Within transition-state theory on rev-vdW-DF2//r2SCAN+rVV10, the reaction GeH3CH3(g) → GeH2CH3* + H* (dissociative adsorption) at the two atoms of one dimer (bare Si and bare Si) on otherwise H-terminated Si(001)-(2×1) (lateral cell area of 2.36 nm²) (remark: r2SCAN+rVV10 missed its lab check on barriers) is found to have a base-10 logarithm of the rate constant (s⁻¹) at 800 °C, with the adsorbed state as the initial state of 10.5 and a base-10 logarithm of the rate constant (s⁻¹) at 1000 °C, with the adsorbed state as the initial state of 10.8. Within transition-state theory on HSE06-D3(BJ)//r2SCAN+rVV10, the ligand transfer F* + AlCl(CH3)2 → CH3* + AlFCl(CH3), which hands CH3 to a top Al atom (originally bonded to 5 F) on amorphous AlF<sub>3</sub> (A = 1.39 nm² per surface cell) (remark: r2SCAN+rVV10 missed its lab check on barriers; a higher saddle may lie on the way; one site of one small amorphous model; the barrier may be largely the molecule's release from another site; the products lie above the transition state) is found to have a base-10 logarithm of the forward rate constant in s⁻¹ at 150 °C, with the adsorbed state as the initial state of -4.7, a base-10 logarithm of the forward rate constant in s⁻¹ at 250 °C, with the adsorbed state as the initial state of -1.3 and a base-10 logarithm of the forward rate constant in s⁻¹ at 350 °C, with the adsorbed state as the initial state of 0.9. Within transition-state theory on RPBE//r2SCAN+rVV10, the reaction MoCl5 → MoCl4* + Cl* (dissociative adsorption) on bare Cu(110) (1.08 nm² cell) (remark: r2SCAN+rVV10 missed its lab check on barriers) is found to have a base-10 logarithm of the rate constant (s⁻¹) at 100 °C, with the adsorbed state as the initial state of 9.0, a base-10 logarithm of the rate constant (s⁻¹) at 200 °C, with the adsorbed state as the initial state of 9.9, a base-10 logarithm of the rate constant (s⁻¹) at 300 °C, with the adsorbed state as the initial state of 10.4 and a base-10 logarithm of the rate constant (s⁻¹) at 400 °C, with the adsorbed state as the initial state of 10.8. The reaction N-AlMe2* + NH3 → N-AlMe(NH2)* + CH4 (co-reactant's ligand exchange; following N-H* + AlMe3 → N-AlMe2* + CH4; the grafted Al is bonded to one N and one NH2 of the surface) on AlN(10-10) surface with every top-layer Al capped by one NH<sub>2</sub> and every top-layer N capped by one H (lateral cell area of 0.93 nm²) was studied in transition-state theory on r2SCAN+rVV10 (remark: this method missed its lab check on barriers; a higher saddle may lie on the way), where its base-10 logarithm of the rate constant (s⁻¹) at 300 °C, with the adsorbed state as the initial state equals -0.2 and its base-10 logarithm of the rate constant (s⁻¹) at 400 °C, with the adsorbed state as the initial state equals 1.7. Within transition-state theory on r2SCAN+rVV10, the reaction BH2* → BH* + H* (decomposition of an adsorbed fragment; the group's H moves to a surface Si atom that is three or more bonds from its site, and its B atom bonds to a surface Si atom that is two bonds from its site) at the two atoms of one dimer (Si-BH2 and Si-H) on otherwise bare Si(001)-2×1 with one P atom in the nearest like top site that isn't bonded to the site (lateral cell area of 2.36 nm²) (remark: this method missed its lab check on barriers; a bare dimer is flat rather than buckled in some state; its electronic state is in doubt; the surface rearranged as it relaxed) is found to have a decadic logarithm of the kinetic constant for passing over the barrier, k in s⁻¹, at 400 °C of 1.1, a decadic logarithm of the kinetic constant for passing over the barrier, k in s⁻¹, at 600 °C of 3.9, a decadic logarithm of the kinetic constant for passing over the barrier, k in s⁻¹, at 800 °C of 5.7 and a decadic logarithm of the kinetic constant for passing over the barrier, k in s⁻¹, at 1000 °C of 6.9. Within transition-state theory on HSE06-D3(BJ)//r2SCAN+rVV10, the reaction O-H* + O-SiH3* → (O)2SiH2* + H2 (later ligand exchange; following O-H* + SiH3(NiPr2) → O-SiH3* + HNiPr2; the grafted Si is bonded to one O of the surface) on amorphous InGaZnO4 with 6.9 OH per nm² (1.16 nm² cell) (remark: r2SCAN+rVV10 missed its lab check on barriers; a higher saddle may lie on the way; may be largely strain; one patch of a glass that a learned potential made) is found to have a decadic logarithm of the kinetic constant for passing over the barrier, k in s⁻¹, at 100 °C of -3.5, a decadic logarithm of the kinetic constant for passing over the barrier, k in s⁻¹, at 200 °C of -0.4, a decadic logarithm of the kinetic constant for passing over the barrier, k in s⁻¹, at 300 °C of 1.6 and a decadic logarithm of the kinetic constant for passing over the barrier, k in s⁻¹, at 400 °C of 3.0. Within transition-state theory on rev-vdW-DF2//r2SCAN+rVV10, the reaction SiH2Cl2(g) → SiH2Cl* + Cl* (dissociative adsorption; SiH2Cl goes to the C atom and Cl to the Si atom) at the two atoms of one dimer (bare Si and bare C) on otherwise H-terminated Si(001)-(2×1) (lateral cell area of 2.36 nm²) (remark: r2SCAN+rVV10 missed its lab check on barriers) is found to have a base-10 logarithm of the rate constant (s⁻¹) at 800 °C, with the adsorbed state as the initial state of 11.6 and a base-10 logarithm of the rate constant (s⁻¹) at 1000 °C, with the adsorbed state as the initial state of 11.6. Within transition-state theory on rev-vdW-DF2//r2SCAN+rVV10, the reaction H* + H* → H2(g) (recombinative desorption) at two neighbouring top atoms (Al-H and Ga-H) on H-covered GaN(0001) (H on three top atoms in four, 1.05 nm² cell) (remark: r2SCAN+rVV10 missed its lab check on barriers; the products lie above the transition state) is found to have a decadic logarithm of the kinetic constant for passing over the barrier, k in s⁻¹, at 700 °C of 4.5, a decadic logarithm of the kinetic constant for passing over the barrier, k in s⁻¹, at 900 °C of 6.1 and a decadic logarithm of the kinetic constant for passing over the barrier, k in s⁻¹, at 1100 °C of 7.2. Within transition-state theory on RPBE//r2SCAN+rVV10, the reaction Cl* + H* → HCl(g) (recombinative desorption) at the two atoms of one dimer (Ge-Cl and Sn-H) on otherwise clean Ge(001)-2×1 (2.56 nm² cell) (remark: r2SCAN+rVV10 missed its lab check on barriers; the products lie above the transition state) is found to have a decadic logarithm of the kinetic constant for passing over the barrier, k in s⁻¹, at 300 °C of 2.3, a decadic logarithm of the kinetic constant for passing over the barrier, k in s⁻¹, at 400 °C of 3.9 and a decadic logarithm of the kinetic constant for passing over the barrier, k in s⁻¹, at 500 °C of 5.1. The etch step (*O)3SnF + HF(g) → (*O)2SnF2···*OH (HF adding across the Sn-O back bond; Sn in place of the reacting Si atom) on α-cristobalite SiO<sub>2</sub>(101) at a single-silanol coverage of 4.9 groups/nm² (1.63 nm² slab model) was studied in transition-state theory on HSE06-D3(BJ)//r2SCAN+rVV10 with a ωB97M-V cluster correction (remark: r2SCAN+rVV10 missed its lab check on barriers; a lower adsorbed state, with the proton already passed, may exist), where its log10 of the forward rate constant (s⁻¹) at 25 °C, starting from the adsorbed reactant equals 8.3, its log10 of the forward rate constant (s⁻¹) at 250 °C, starting from the adsorbed reactant equals 10.4 and its log10 of the forward rate constant (s⁻¹) at 600 °C, starting from the adsorbed reactant equals 11.5. The reaction N-H* + SiH2I2 → N-SiHI2* + H2 (first ligand exchange) on (0001) surface of β-Si<sub>3</sub>N<sub>4</sub> covered with NH<sub>2</sub> (6.0 nm⁻²) and NH (6.0 nm⁻²) (lateral cell size 1.50 nm²) was studied in transition-state theory on rev-vdW-DF2//r2SCAN+rVV10 (remark: r2SCAN+rVV10 missed its lab check on barriers), where its log_10 k(300 °C) for barrier crossing by the adsorbed reactant (k in s⁻¹) equals 2.1 and its log_10 k(400 °C) for barrier crossing by the adsorbed reactant (k in s⁻¹) equals 3.7. Within transition-state theory on RPBE//r2SCAN+rVV10, the etch step (*Si)SiCl3 + *Ge-Cl → *Si-*Ge + SiCl4(g), where the two that stay were already bonded before the step (SiCl4 leaving, with a neighbour's Cl; once the site has reacted with 2 HCl) on 2×1-reconstructed Si<sub>0.5</sub>Ge<sub>0.5</sub>(100) surface, one Cl per dimer atom (A = 1.22 nm² per surface cell) (remark: r2SCAN+rVV10 missed its lab check on barriers; includes the strain of a crowded layer; one random arrangement of the alloy) is found to have a decimal logarithm of the rate constant for surmounting the barrier (s⁻¹) at T = 25 °C of 2.9, a decimal logarithm of the rate constant for surmounting the barrier (s⁻¹) at T = 250 °C of 7.4 and a decimal logarithm of the rate constant for surmounting the barrier (s⁻¹) at T = 600 °C of 9.8. Within transition-state theory on r2SCAN+rVV10, the etch step *PtF + *F → PtF2(g) (the Pt is an adatom, and takes F from the terrace) on (111) surface of platinum carrying 0.9 F per nm² on the terrace (A = 1.07 nm² per surface cell) (remark: not checked against measurements; its electronic state is in doubt; the products lie above the transition state) is found to have a decimal logarithm of the rate constant for surmounting the barrier (s⁻¹) at T = 25 °C of 7.6, a decimal logarithm of the rate constant for surmounting the barrier (s⁻¹) at T = 250 °C of 9.5 and a decimal logarithm of the rate constant for surmounting the barrier (s⁻¹) at T = 600 °C of 10.6. Within transition-state theory on r2SCAN+rVV10, the reaction O-H* + Zr(NEtMe)4 → O-Zr(NEtMe)3* + HNEtMe (first ligand exchange) on hydroxylated monoclinic ZrO2(-111), with 4.5 bridging OH per nm² (1.33 nm² cell) (remark: this method missed its lab check on barriers; crowded by its periodic images) is found to have a base-10 logarithm of the rate constant (s⁻¹) at 100 °C, with the adsorbed state as the initial state of 9.9, a base-10 logarithm of the rate constant (s⁻¹) at 200 °C, with the adsorbed state as the initial state of 10.6, a base-10 logarithm of the rate constant (s⁻¹) at 300 °C, with the adsorbed state as the initial state of 11.0 and a base-10 logarithm of the rate constant (s⁻¹) at 400 °C, with the adsorbed state as the initial state of 11.3. Within transition-state theory on rev-vdW-DF2//r2SCAN+rVV10, the reaction NH2* → NH* + H* (ligand's decomposition on a metal; following NH3 → NH2* + H) on unpassivated Ru(0001) surface (lateral cell area of 1.01 nm²) is found to have a decadic logarithm of the kinetic constant for passing over the barrier, k in s⁻¹, at 100 °C of 5.7, a decadic logarithm of the kinetic constant for passing over the barrier, k in s⁻¹, at 200 °C of 7.2, a decadic logarithm of the kinetic constant for passing over the barrier, k in s⁻¹, at 300 °C of 8.2 and a decadic logarithm of the kinetic constant for passing over the barrier, k in s⁻¹, at 400 °C of 8.9. Within transition-state theory on HSE06-D3(BJ)//r2SCAN+rVV10, the reaction N2H4(g) → N2H3* + H* (dissociative adsorption; N2H3 goes to the Ga atom and H to the N atom) at two bonded surface atoms (bare Ga and bare N) on clean GaN(10-10) (1.32 nm² cell) (remark: r2SCAN+rVV10 missed its lab check on barriers) is found to have a base-10 logarithm of the rate constant (s⁻¹) at 700 °C, with the adsorbed state as the initial state of 10.3, a base-10 logarithm of the rate constant (s⁻¹) at 900 °C, with the adsorbed state as the initial state of 10.8 and a base-10 logarithm of the rate constant (s⁻¹) at 1100 °C, with the adsorbed state as the initial state of 11.2. Within transition-state theory on ωB97M-V//r2SCAN+rVV10, the reaction O-H* + O-Hf(NMe2)3* → (O)2Hf(NMe2)2* + HNMe2 (later ligand exchange; following O-H* + Hf(NMe2)4 → O-Hf(NMe2)3* + HNMe2; the grafted Hf is bonded to one O and one OH of the surface) on amorphous Ta<sub>2</sub>O<sub>5</sub> surface bearing 4.7 OH groups per nm² (lateral cell area of 1.27 nm²) (remark: r2SCAN+rVV10 missed its lab check on barriers; one patch of a glass that a learned potential made; the products lie above the transition state) is found to have a log10(k/s⁻¹) from the start of the reaction path at 100 °C of 2.2, a log10(k/s⁻¹) from the start of the reaction path at 200 °C of 4.4, a log10(k/s⁻¹) from the start of the reaction path at 300 °C of 5.9 and a log10(k/s⁻¹) from the start of the reaction path at 400 °C of 6.9. Within transition-state theory on ωB97M-V//r2SCAN+rVV10, the reaction O-H* + O-Sn(NMe2)3* → (O)2Sn(NMe2)2* + HNMe2 (later ligand exchange; following O-H* + Sn(NMe2)4 → O-Sn(NMe2)3* + HNMe2; the grafted Sn is bonded to one O and one OH of the surface) on hydroxyl-terminated β-Ga<sub>2</sub>O<sub>3</sub>(010), 5.8 terminal OH and 5.8 bridging OH per nm² (lateral cell area of 1.37 nm²) (remark: r2SCAN+rVV10 missed its lab check on barriers; a higher saddle may lie on the way; the products lie above the transition state) is found to have a log10(k/s⁻¹) from the start of the reaction path at 100 °C of 8.9, a log10(k/s⁻¹) from the start of the reaction path at 200 °C of 9.7, a log10(k/s⁻¹) from the start of the reaction path at 300 °C of 10.1 and a log10(k/s⁻¹) from the start of the reaction path at 400 °C of 10.5. Within transition-state theory on rev-vdW-DF2//r2SCAN+rVV10, the etch step *MoI2 + *I → MoI3(g) (the Mo is an adatom, and takes I from the terrace) on (110) surface of molybdenum carrying 3.6 I per nm² on the terrace (A = 1.12 nm² per surface cell) (remark: not checked against measurements; a higher saddle may lie on the way; another form of the site takes a further ligand with no barrier; the products lie above the transition state) is found to have a decimal logarithm of the rate constant for surmounting the barrier (s⁻¹) at T = 25 °C of 8.3, a decimal logarithm of the rate constant for surmounting the barrier (s⁻¹) at T = 250 °C of 10.0 and a decimal logarithm of the rate constant for surmounting the barrier (s⁻¹) at T = 600 °C of 10.9. Within transition-state theory on rev-vdW-DF2//r2SCAN+rVV10, the reaction O-H* + O-AlMe2* → (O)2AlMe* + CH4 (later ligand exchange; following O-H* + AlMe3 → O-AlMe2* + CH4; the grafted Al is bonded to one O and one OH of the surface) on hydroxylated α-Al<sub>2</sub>O<sub>3</sub>(0001) surface (15.3 bridging OH nm⁻²) (lateral cell area of 1.37 nm²) (remark: r2SCAN+rVV10 missed its lab check on barriers) is found to have a decadic logarithm of the kinetic constant for passing over the barrier, k in s⁻¹, at 100 °C of 4.7, a decadic logarithm of the kinetic constant for passing over the barrier, k in s⁻¹, at 200 °C of 6.5, a decadic logarithm of the kinetic constant for passing over the barrier, k in s⁻¹, at 300 °C of 7.6 and a decadic logarithm of the kinetic constant for passing over the barrier, k in s⁻¹, at 400 °C of 8.5. Within transition-state theory on r2SCAN+rVV10, the reaction MoOCl4 → MoOCl3* + Cl* (dissociative adsorption) on unpassivated Co(0001) surface (lateral cell area of 0.84 nm²) (remark: this method missed its lab check on barriers; a lower path may exist) is found to have a base-10 logarithm of the rate constant (s⁻¹) at 100 °C, with the adsorbed state as the initial state of 10.8, a base-10 logarithm of the rate constant (s⁻¹) at 200 °C, with the adsorbed state as the initial state of 11.1, a base-10 logarithm of the rate constant (s⁻¹) at 300 °C, with the adsorbed state as the initial state of 11.3 and a base-10 logarithm of the rate constant (s⁻¹) at 400 °C, with the adsorbed state as the initial state of 11.5. The reaction H* + H* → H2(g) (recombinative desorption) at neighbouring atoms of two dimers in one row (Ge-H and Ge-H) on H-covered Ge(001) 2×1 with one Ga atom bonded to the first atom as its dimer partner (Ga site unoccupied by H, 2.56 nm² periodic cell) was studied in transition-state theory on r2SCAN+rVV10 (remark: this method missed its lab check on barriers), where its decadic logarithm of the kinetic constant for passing over the barrier, k in s⁻¹, at 300 °C equals -0.5, its decadic logarithm of the kinetic constant for passing over the barrier, k in s⁻¹, at 400 °C equals 1.5 and its decadic logarithm of the kinetic constant for passing over the barrier, k in s⁻¹, at 500 °C equals 3.0. The ligand transfer F* + Hhfac → hfac* + HF, which hands hfac to a top In atom (originally bonded to 6 F) on InF3(01-12) (1.17 nm² cell) was studied in transition-state theory on rev-vdW-DF2//r2SCAN+rVV10 (remark: r2SCAN+rVV10 missed its lab check on barriers; the products lie above the transition state), where its base-10 logarithm of the forward rate constant in s⁻¹ at 150 °C, with the adsorbed state as the initial state equals 6.9, its base-10 logarithm of the forward rate constant in s⁻¹ at 250 °C, with the adsorbed state as the initial state equals 8.1 and its base-10 logarithm of the forward rate constant in s⁻¹ at 350 °C, with the adsorbed state as the initial state equals 8.9. The reaction CH3* + H* → CH4(g) (recombinative desorption) at a threefold atom at the trench's edge and the dimer atom that it bears (Ga-CH3 and As-H) on otherwise pristine GaAs(001)-(2×4)β2 (lateral cell area of 2.55 nm²) was studied in transition-state theory on RPBE//r2SCAN+rVV10 (remark: r2SCAN+rVV10 missed its lab check on barriers; a higher saddle may lie on the way; the surface rearranged as it relaxed), where its decadic logarithm of the kinetic constant for passing over the barrier, k in s⁻¹, at 400 °C equals 1.4, its decadic logarithm of the kinetic constant for passing over the barrier, k in s⁻¹, at 550 °C equals 3.5 and its decadic logarithm of the kinetic constant for passing over the barrier, k in s⁻¹, at 700 °C equals 5.1. The reaction O-H* + In(NMe2)3 → O-In(NMe2)2* + HNMe2 (first ligand exchange) on hydroxylated (0001) surface of wurtzite-type ZnO, bearing 5.6 bridging OH groups per square nanometre (lateral cell area of 1.08 nm²) was studied in transition-state theory on HSE06-D3(BJ)//r2SCAN+rVV10 (remark: r2SCAN+rVV10 missed its lab check on barriers; the polar slab has an unscreened field; the products lie above the transition state), where its base-10 logarithm of the rate constant (s⁻¹) at 100 °C, with the adsorbed state as the initial state equals 8.0, its base-10 logarithm of the rate constant (s⁻¹) at 200 °C, with the adsorbed state as the initial state equals 9.0, its base-10 logarithm of the rate constant (s⁻¹) at 300 °C, with the adsorbed state as the initial state equals 9.7 and its base-10 logarithm of the rate constant (s⁻¹) at 400 °C, with the adsorbed state as the initial state equals 10.2. Within transition-state theory on rev-vdW-DF2//r2SCAN+rVV10, the reaction H* + H* → H2(g) (recombinative desorption) at the two atoms of one dimer (Ge-H and Ge-H) on otherwise clean 2×1 surface of fully strained Ge<sub>0.875</sub>Sn<sub>0.125</sub>(001) on Ge, in-plane strain −1.9% (lateral cell area of 2.56 nm²) (remark: r2SCAN+rVV10 missed its lab check on barriers; a higher saddle may lie on the way; one random arrangement of the alloy; other bonds change too; the surface rearranged as it relaxed) is found to have a decadic logarithm of the kinetic constant for passing over the barrier, k in s⁻¹, at 300 °C of -0.3, a decadic logarithm of the kinetic constant for passing over the barrier, k in s⁻¹, at 400 °C of 1.8 and a decadic logarithm of the kinetic constant for passing over the barrier, k in s⁻¹, at 500 °C of 3.3. The reaction SiHCl3(g) → SiHCl2* + Cl* (dissociative adsorption) at the two atoms of one dimer (bare Si and bare Si) on otherwise H-covered Si(001)-2×1, with one Sb atom in the nearest like top site that isn't bonded to the site (no H on Sb, 2.36 nm² cell) was studied in transition-state theory on HSE06-D3(BJ)//r2SCAN+rVV10 (remark: r2SCAN+rVV10 missed its lab check on barriers), where its base-10 logarithm of the rate constant (s⁻¹) at 800 °C, with the adsorbed state as the initial state equals 11.2 and its base-10 logarithm of the rate constant (s⁻¹) at 1000 °C, with the adsorbed state as the initial state equals 11.3. The reaction H* + H* → H2(g) (recombinative desorption) at the two atoms of one dimer (Ge-H and Ge-H) on otherwise clean Ge(001)-2×1 under −3.0% in-plane strain (lateral cell area of 2.41 nm²) was studied in transition-state theory on rev-vdW-DF2//r2SCAN+rVV10 (remark: r2SCAN+rVV10 missed its lab check on barriers; a higher saddle may lie on the way; other bonds change too; the surface rearranged as it relaxed), where its decadic logarithm of the kinetic constant for passing over the barrier, k in s⁻¹, at 300 °C equals -0.6, its decadic logarithm of the kinetic constant for passing over the barrier, k in s⁻¹, at 400 °C equals 1.5 and its decadic logarithm of the kinetic constant for passing over the barrier, k in s⁻¹, at 500 °C equals 3.1. Within transition-state theory on r2SCAN+rVV10, the reaction As (adatom) + Ge (top layer) → As (top layer) + Ge (adatom) (an adatom's exchange into the top layer) on clean 2×1 Si(001) with all top-layer sites occupied by germanium (lateral cell area of 2.36 nm²) (remark: not checked against measurements) is found to have a decadic logarithm of the kinetic constant for passing over the barrier, k in s⁻¹, at 400 °C of 6.9, a decadic logarithm of the kinetic constant for passing over the barrier, k in s⁻¹, at 600 °C of 8.2, a decadic logarithm of the kinetic constant for passing over the barrier, k in s⁻¹, at 800 °C of 9.1 and a decadic logarithm of the kinetic constant for passing over the barrier, k in s⁻¹, at 1000 °C of 9.7.